Simulation summary

## sulvanite VCu₃S₄, (100) slab
r2SCAN+rVV10 results
remark: may be polar
E_surf: 0.9 J m⁻²

## LiIn₂Pb intermetallic (No. 123), (001) slab
DFT-r2SCAN results
E_surf: 0.4 J m⁻²

## Mn₂NiBe intermetallic (No. 129), (210) slab
DFT-r2SCAN results
E_surf: 2.2 J m⁻²

## MnFeN2 (P-4m2), (112) surface
DFT-r2SCAN results
E_surf: 1.6 J m⁻²

## SnCdRbCsTe₄ (No. 112), (211) slab
r2SCAN+rVV10 results
E_surf: 0.4 J m⁻²

## Zn2Ge2AsP3 (C2), (201) surface
DFT-r2SCAN results
E_surf: 0.9 J m⁻²

## ordered GeAs₁.₅P₀.₅ (No. 8), (010) slab
DFT-r2SCAN results
E_surf: 0.6 J m⁻²

## Cs2Au3 (Immm), (011) surface
r2SCAN+rVV10 results
E_surf: 0.4 J m⁻²